Calculations on SbPSe in P4/nmm with PET-OMat-S (machine-learned potential) yield an average volume per atom of 23.6 Å³ per atom.

Calculations on C2H5N11O2 in P-1 (at 1.5 GPa) with LDA (remark: doubtful) yield a hole effective mass mh* harmonically averaged over directions of 6.650 m_e.

Calculations on a 2D sheet of MgSi₁₂ with r2SCAN yield a nearest-neighbor distance averaged over all atoms of 2.299 angstrom, a z_max − z_min of the atomic positions of 4.173 angstrom, a lattice constant a of 6.723 angstrom and an avg. NN distance at the Si site (3 neighbors) of 2.241 angstrom.

With SevenNet-l3i5 (machine-learned potential), we obtain for TiSiO₄ in Cmmm a modulus of rigidity (Hill average) of 134.2 GPa, a VRH-averaged elastic modulus E of 335.3 GPa, a νH of 0.249, a longitudinal sound velocity vl (polycrystalline) of 9.835 km/s, an aggregate shear-wave velocity VS of 5.688 km/s and a Debye temperature (elastic) of 892.8 K.